an O vacancy near the interface of amorphous HfO2 on amorphous InGaZn4O7, 4.0 Å into the amorphous InGaZn4O7 from interface 1, at a site bonded to 1 In + 3 Zn
functional: TASK
remark: one site in one model; shallow levels aren't counted; a nearby site is lower; a lower state of another sort isn't counted; a lower structure may be missing
stable charge with the Fermi level at the VBM of amorphous InGaZn4O7: 2 e
stable charge with the Fermi level at the CBM of amorphous InGaZn4O7: 0.00 e

O-deficient site (V_O) with 2 H added, close to the a-Al2O3/a-InGaZn4O7 interface, 0.2 Å into the a-Al2O3 from interface 1
functional: r²SCAN
remark: one site in one model; shallow levels aren't counted; the passivant doesn't stay bonded at the defect; a nearby site is lower; a lower state of another sort isn't counted; its depth differs with its charge
stable charge with the Fermi level at the VBM of amorphous InGaZn4O7: 4 e
stable charge with the Fermi level at the CBM of amorphous InGaZn4O7: 2 e